{"compound": "Hf2ZrRu3Co3Al3", "space_group": "Imm2, No. 44", "method": "DFT (PBEsol)", "ΔEf [eV atom⁻¹]": -0.6}
{"compound": "Hf3Te2Se4", "space_group": "Pm, No. 6", "method": "rev-vdW-DF2", "computed E_gap [eV]": 0.0}
{"compound": "CaNi4Au8", "space_group": "C2/m, No. 12", "system": "neutral Au(i) center, 26-atom cell", "method": "r²SCAN+rVV10", "remark": "doubtful: a label or description may not fit the structure that was computed", "near-Fermi-level density of states (DOS, window half-width ≈ 0.4 eV) [states/eV per atom]": 0.655}
{"compound": "Ag3PSe4", "space_group": "Pmn21", "system": "Ru substituting for P, 1 in 4", "method": "HSE06 hybrid DFT", "computed energy gap between occupied and unoccupied states [eV]": 0.723, "net spin magnetic moment per cell [μB]": 1, "largest on-site spin moment [μB]": 0.478}
{"compound": "Ca2PtAu", "space_group": "P4/mmm, No. 123", "system": "(110)-oriented surface, 5.0 Å film", "method": "HSE06 hybrid DFT", "computed E_gap [eV]": 0.0}
{"compound": "K3In2Br5", "space_group": "I4/mmm, No. 139", "system": "neutral V(K) center (site 2 of 2), 30-atom cell, from the pure elements", "method": "DFT (PBEsol)", "energy of formation [eV]": 3.1}
{"compound": "Ta2CoIrGe2", "space_group": "Cmm2", "method": "MACE-MPA-0 (machine-learned potential)", "average volume per atom [Å3/atom]": 17}
{"compound": "Pd5ZnBi", "space_group": "P4/mmm", "system": "Sb substituting for Bi, 1 in 4", "method": "r2SCAN meta-GGA", "near-Fermi-level density of states (DOS, window half-width ≈ 0.4 eV) [states/eV per atom]": 0.502}
{"compound": "MoOBr4", "space_group": "P1", "method": "r²SCAN+rVV10", "average volume per atom [Å3/atom]": 26}
{"compound": "Pd5SnSe2", "system": "2D slab", "method": "rev-vdW-DF2", "work function [eV]": 4.9}
{"compound": "VHf4TaC6", "space_group": "P1, No. 1", "system": "neutral v(Hf) center (site 4 of 4), 36-atom cell, from the pure elements", "method": "PET-OMat-S (machine-learned potential)", "energy of formation [eV]": 7.2}
{"compound": "Ca2ScPt7P3", "space_group": "I-4m2", "system": "neutral Pt vacancy (site 3 of 4), 26-atom cell", "method": "BEEF-vdW", "near-Fermi-level density of states (DOS, window half-width ≈ 0.4 eV) [states/eV per atom]": 0.350}
{"compound": "Hf4ZrSSe9", "space_group": "P3m1", "system": "neutral Zr-on-Hf antisite (site 4 of 4), 45-atom cell, from the pure elements", "method": "SCAN+rVV10", "remark": "doubtful: it includes the strain energy of another functional's geometry", "energy of formation [eV]": -0.2}
{"compound": "4Ha-tantalum diselenide", "system": "Bi(Se) center (site 3 of 4), 1 in 24", "method": "HSE06+D3(BJ)", "remark": "doubtful: it includes the strain energy of another functional's geometry", "substitution energy E_sub [eV]": 2.3}
{"compound": "CdHg2ZnS4", "space_group": "C2, No. 5", "method": "r2SCAN meta-GGA", "effective mass of electrons [m₀]": 0.09}
{"compound": "NaCl-type cadmium sulfide", "system": "Pd(Cd) center, 1 in 27", "method": "r²SCAN+D3(BJ)", "computed maximum gap around the Fermi energy [eV]": 0.479, "computed energy gap between occupied and unoccupied states [eV]": 0.479, "experimental value": "undoped CdS (P63mc): band gap = 2.4 eV (bulk)"}
{"compound": "Ba3ScFe2O9", "space_group": "P-3m1", "method": "HSE06 hybrid DFT", "near-Fermi-level density of states (DOS, window half-width ≈ 0.4 eV) [states/eV per atom]": 0.121, "near-EF spin polarization [%]": 89.93, "largest on-site spin moment [μB]": 3.376}
{"compound": "WAlO4", "space_group": "C2/m, No. 12", "system": "Zr(Al) center, 1 in 6", "method": "DFT (PBEsol)", "remark": "doubtful: the moment doesn't fit the electron count, so bands are partly filled on this k-mesh", "net spin magnetic moment per cell [μB]": 1.76, "largest on-site spin moment [μB]": 0.454}
{"compound": "MgYNiCu", "space_group": "F-43m", "system": "(110) surface, 4.6 Å film", "method": "HSE06 hybrid DFT", "work function [eV]": 2.7}
{"compound": "PtSSe", "system": "sheet", "method": "HSE06 hybrid DFT", "remark": "doubtful", "E_vac − E_CBM [eV]": 4.1}
{"compound": "MgMnCr4Se8", "space_group": "I-4m2", "method": "HISS", "computed maximum gap around the Fermi energy [eV]": 1.614, "computed energy gap between occupied and unoccupied states [eV]": 1.614, "largest on-site spin moment [μB]": 4.566}
{"compound": "Fe8Pt", "space_group": "I4/mmm, No. 139", "method": "DFT (PBEsol)", "near-Fermi-level density of states (DOS, window half-width ≈ 0.4 eV) [states/eV per atom]": 0.896, "near-EF spin polarization [%]": 5.35, "largest on-site spin moment [μB]": 2.504}
{"compound": "CaAg2In", "space_group": "P63/mmc, No. 194", "system": "(10-10)-oriented surface, 12.3 Å film", "method": "HSE06 hybrid DFT", "work function [eV]": 3.3}
{"compound": "NaLiRu2O4", "space_group": "Fdd2, No. 43", "method": "OFR2", "remark": "doubtful: it includes the strain energy of another functional's geometry", "ΔEf [eV atom⁻¹]": -1.2}
{"compound": "ScCuO2", "system": "(11-20)-oriented film, about 10 Å thick", "method": "DFT (PBEsol)", "unit cell dimension a [angstrom]": 5.546, "b-axis length [angstrom]": 5.939, "mean nearest-neighbour (NN) spacing [angstrom]": 1.863, "thickness d from the bottommost to the topmost atom [angstrom]": 7.900}
{"compound": "AgBC4N4", "space_group": "P-43m", "system": "P substituting for N, 1 in 16", "method": "r²SCANh", "computed maximum gap around the Fermi energy [eV]": 4.719, "computed energy gap between occupied and unoccupied states [eV]": 4.719}
{"compound": "WZn6", "space_group": "Fm-3m, No. 225", "system": "Mo(W) center, 1 in 4", "method": "DFT-LDA", "near-Fermi-level density of states (DOS, window half-width ≈ 0.4 eV) [states/eV per atom]": 0.597}
{"compound": "FrRb2Ag3Sb2", "space_group": "R-3m, No. 166", "system": "neutral Fr(Rb) center, 32-atom cell", "method": "HSE06 hybrid DFT", "computed maximum gap around the Fermi energy [eV]": 1.688, "computed energy gap between occupied and unoccupied states [eV]": 1.688}
{"compound": "Pd8PtTe6", "space_group": "Pm, No. 6", "system": "middle pair", "method": "HSE06 hybrid DFT", "remark": "doubtful: it includes the strain energy of another functional's geometry", "defect–defect interaction energy (negative if attractive) [eV]": -0.005}
{"compound": "HfNbV2C4", "space_group": "R3m, No. 160", "method": "r²SCAN-L", "near-Fermi-level density of states (DOS, window half-width ≈ 0.4 eV) [states/eV per atom]": 0.420}
{"compound": "Ba2BiNbO6", "space_group": "C2/m", "system": "(010) surface, 6.0 Å film", "method": "r²SCAN+rVV10", "E_vac − E_CBM [eV]": 2.2}
{"compound": "Ni2AuCu", "space_group": "P4mm, No. 99", "method": "DFT (PBEsol)", "near-Fermi-level density of states (DOS, window half-width ≈ 0.2 eV) [states/eV per atom]": 1.169, "mean carrier speed at the Fermi energy [10⁵ m/s]": 2.136, "near-EF spin polarization [%]": -60.85, "G_VRH [GPa]": 53.78, "Young's modulus (Voigt–Reuss–Hill average) [GPa]": 147.5, "elastic stiffness coefficient c11 [GPa]": 272.3}